Relaxed structures from a DFT study of TiSi2 (Cmcm); C49 structure, axes a < c < b, in shear on (001) along [100]

They can include metastable forms, forms that only their symmetry keeps from distorting, and reference structures, such as a clean host or a free molecule. Many lattices were held, and may come from another functional.

The crystal (TiSi2), relaxed in r2SCAN with its shear strain held at 1.4% and its other strains free:
{"group": "C2/c", "cell": {"a": 3.526, "b": 13.523, "c": 3.566, "beta": 90.8}, "sites": [["Si", "4e", 0, 0.2497, 0.75], ["Si", "4e", 0, 0.4418, 0.25], ["Ti", "4e", 0, 0.1033, 0.25]]}

The crystal (TiSi2), relaxed in r2SCAN with its shear strain held at 3.5% and its other strains free:
{"group": "C2/c", "cell": {"a": 3.527, "b": 13.52, "c": 3.573, "beta": 92.0}, "sites": [["Si", "4e", 0, 0.2496, 0.75], ["Si", "4e", 0, 0.4419, 0.25], ["Ti", "4e", 0, 0.1033, 0.25]]}

The crystal (TiSi2), relaxed in r2SCAN with its shear strain held at 7% and its other strains free:
{"group": "C2/c", "cell": {"a": 3.532, "b": 13.507, "c": 3.597, "beta": 93.98}, "sites": [["Si", "4e", 0, 0.2494, 0.75], ["Si", "4e", 0, 0.4422, 0.25], ["Ti", "4e", 0, 0.1034, 0.25]]}

The crystal (TiSi2), relaxed in r2SCAN with its shear strain held at 10.5% and its other strains free:
{"group": "C2/c", "cell": {"a": 3.538, "b": 13.498, "c": 3.633, "beta": 95.91}, "sites": [["Si", "4e", 0, 0.2491, 0.75], ["Si", "4e", 0, 0.4427, 0.25], ["Ti", "4e", 0, 0.1036, 0.25]]}

The crystal (TiSi2), relaxed in r2SCAN with its shear strain held at 14% and its other strains free:
{"group": "C2/c", "cell": {"a": 3.548, "b": 13.484, "c": 3.683, "beta": 97.79}, "sites": [["Si", "4e", 0, 0.2487, 0.75], ["Si", "4e", 0, 0.4434, 0.25], ["Ti", "4e", 0, 0.1039, 0.25]]}

The crystal (TiSi2), relaxed in r2SCAN with its shear strain held at 17.5% and its other strains free:
{"group": "C2/c", "cell": {"a": 3.557, "b": 13.423, "c": 3.755, "beta": 99.56}, "sites": [["Si", "4e", 0, 0.2481, 0.75], ["Si", "4e", 0, 0.4443, 0.25], ["Ti", "4e", 0, 0.1039, 0.25]]}

The crystal (TiSi2), relaxed in r2SCAN with its shear strain held at 24.5% and its other strains free:
{"group": "C2/c", "cell": {"a": 3.568, "b": 13.241, "c": 3.943, "beta": 102.8}, "sites": [["Si", "4e", 0, 0.2445, 0.75], ["Si", "4e", 0, 0.447, 0.25], ["Ti", "4e", 0, 0.1042, 0.25]]}

The crystal (TiSi2), relaxed in r2SCAN with its shear strain held at 28% and its other strains free:
{"group": "C2/c", "cell": {"a": 3.575, "b": 13.149, "c": 4.041, "beta": 104.3}, "sites": [["Si", "4e", 0, 0.2419, 0.75], ["Si", "4e", 0, 0.4481, 0.25], ["Ti", "4e", 0, 0.105, 0.25]]}

The crystal (TiSi2), relaxed in r2SCAN with its shear strain held at 21% and its other strains free:
{"group": "C2/c", "cell": {"a": 3.562, "b": 13.329, "c": 3.848, "beta": 101.22}, "sites": [["Si", "4e", 0, 0.2466, 0.75], ["Si", "4e", 0, 0.4457, 0.25], ["Ti", "4e", 0, 0.1038, 0.25]]}

The crystal (TiSi2), relaxed in PBEsol with its shear strain held at 1.4% and its other strains free:
{"group": "C2/c", "cell": {"a": 3.516, "b": 13.35, "c": 3.561, "beta": 90.8}, "sites": [["Si", "4e", 0, 0.2495, 0.75], ["Si", "4e", 0, 0.44, 0.25], ["Ti", "4e", 0, 0.1025, 0.25]]}

The crystal (TiSi2), relaxed in PBEsol with its shear strain held at 3.5% and its other strains free:
{"group": "C2/c", "cell": {"a": 3.517, "b": 13.347, "c": 3.568, "beta": 92.0}, "sites": [["Si", "4e", 0, 0.2495, 0.75], ["Si", "4e", 0, 0.4401, 0.25], ["Ti", "4e", 0, 0.1025, 0.25]]}

The crystal (TiSi2), relaxed in PBEsol with its shear strain held at 7% and its other strains free:
{"group": "C2/c", "cell": {"a": 3.519, "b": 13.337, "c": 3.592, "beta": 93.98}, "sites": [["Si", "4e", 0, 0.2492, 0.75], ["Si", "4e", 0, 0.4404, 0.25], ["Ti", "4e", 0, 0.1026, 0.25]]}

The crystal (TiSi2), relaxed in PBEsol with its shear strain held at 10.5% and its other strains free:
{"group": "C2/c", "cell": {"a": 3.522, "b": 13.32, "c": 3.632, "beta": 95.91}, "sites": [["Si", "4e", 0, 0.2489, 0.75], ["Si", "4e", 0, 0.4408, 0.25], ["Ti", "4e", 0, 0.1028, 0.25]]}

The crystal (TiSi2), relaxed in PBEsol with its shear strain held at 14% and its other strains free:
{"group": "C2/c", "cell": {"a": 3.529, "b": 13.297, "c": 3.686, "beta": 97.77}, "sites": [["Si", "4e", 0, 0.2483, 0.75], ["Si", "4e", 0, 0.4415, 0.25], ["Ti", "4e", 0, 0.1031, 0.25]]}

The crystal (TiSi2), relaxed in PBEsol with its shear strain held at 17.5% and its other strains free:
{"group": "C2/c", "cell": {"a": 3.534, "b": 13.222, "c": 3.763, "beta": 99.53}, "sites": [["Si", "4e", 0, 0.2474, 0.75], ["Si", "4e", 0, 0.4424, 0.25], ["Ti", "4e", 0, 0.103, 0.25]]}

The crystal (TiSi2), relaxed in PBEsol with its shear strain held at 24.5% and its other strains free:
{"group": "C2/c", "cell": {"a": 3.531, "b": 13.033, "c": 3.963, "beta": 102.71}, "sites": [["Si", "4e", 0, 0.2431, 0.75], ["Si", "4e", 0, 0.4447, 0.25], ["Ti", "4e", 0, 0.1035, 0.25]]}

The crystal (TiSi2), relaxed in PBEsol with its shear strain held at 21% and its other strains free:
{"group": "C2/c", "cell": {"a": 3.533, "b": 13.125, "c": 3.862, "beta": 101.16}, "sites": [["Si", "4e", 0, 0.2455, 0.75], ["Si", "4e", 0, 0.4437, 0.25], ["Ti", "4e", 0, 0.1031, 0.25]]}

The crystal (TiSi2), relaxed in RPBE with its shear strain held at 1.4% and its other strains free:
{"group": "C2/c", "cell": {"a": 3.567, "b": 13.655, "c": 3.599, "beta": 90.8}, "sites": [["Si", "4e", 0, 0.2497, 0.75], ["Si", "4e", 0, 0.4411, 0.25], ["Ti", "4e", 0, 0.1034, 0.25]]}

The crystal (TiSi2), relaxed in RPBE with its shear strain held at 3.5% and its other strains free:
{"group": "C2/c", "cell": {"a": 3.568, "b": 13.65, "c": 3.606, "beta": 92.0}, "sites": [["Si", "4e", 0, 0.2497, 0.75], ["Si", "4e", 0, 0.4412, 0.25], ["Ti", "4e", 0, 0.1033, 0.25]]}

The crystal (TiSi2), relaxed in RPBE with its shear strain held at 7% and its other strains free:
{"group": "C2/c", "cell": {"a": 3.572, "b": 13.635, "c": 3.63, "beta": 93.98}, "sites": [["Si", "4e", 0, 0.2495, 0.25], ["Si", "4e", 0, 0.4415, 0.75], ["Ti", "4e", 0, 0.1035, 0.75]]}

The crystal (TiSi2), relaxed in RPBE with its shear strain held at 10.5% and its other strains free:
{"group": "C2/c", "cell": {"a": 3.578, "b": 13.614, "c": 3.668, "beta": 95.91}, "sites": [["Si", "4e", 0, 0.2492, 0.75], ["Si", "4e", 0, 0.4419, 0.25], ["Ti", "4e", 0, 0.1036, 0.25]]}

The crystal (TiSi2), relaxed in RPBE with its shear strain held at 14% and its other strains free:
{"group": "C2/c", "cell": {"a": 3.588, "b": 13.585, "c": 3.721, "beta": 97.78}, "sites": [["Si", "4e", 0, 0.2487, 0.75], ["Si", "4e", 0, 0.4425, 0.25], ["Ti", "4e", 0, 0.1039, 0.25]]}

The crystal (TiSi2), relaxed in RPBE with its shear strain held at 17.5% and its other strains free:
{"group": "C2/c", "cell": {"a": 3.597, "b": 13.506, "c": 3.798, "beta": 99.54}, "sites": [["Si", "4e", 0, 0.248, 0.25], ["Si", "4e", 0, 0.4434, 0.75], ["Ti", "4e", 0, 0.1038, 0.75]]}

The crystal (TiSi2), relaxed in RPBE with its shear strain held at 24.5% and its other strains free:
{"group": "C2/c", "cell": {"a": 3.603, "b": 13.3, "c": 3.994, "beta": 102.75}, "sites": [["Si", "4e", 0, 0.2442, 0.25], ["Si", "4e", 0, 0.4458, 0.75], ["Ti", "4e", 0, 0.104, 0.75]]}

The crystal (TiSi2), relaxed in RPBE with its shear strain held at 28% and its other strains free:
{"group": "C2/c", "cell": {"a": 3.6, "b": 13.206, "c": 4.098, "beta": 104.23}, "sites": [["Si", "4e", 0, 0.2411, 0.25], ["Si", "4e", 0, 0.4469, 0.75], ["Ti", "4e", 0, 0.1047, 0.75]]}

The crystal (TiSi2), relaxed in RPBE with its shear strain held at 21% and its other strains free:
{"group": "C2/c", "cell": {"a": 3.6, "b": 13.395, "c": 3.895, "beta": 101.18}, "sites": [["Si", "4e", 0, 0.2463, 0.75], ["Si", "4e", 0, 0.4447, 0.25], ["Ti", "4e", 0, 0.1037, 0.25]]}
